Calculated properties

Ag3AuTeSe (space group Cm) / r²SCAN+rVV10 (remark: doubtful: it includes the strain energy of another functional's geometry) / mixing enthalpy with respect to P4mm Ag4TeSe and P4mm Au4TeSe -19.54 meV atom⁻¹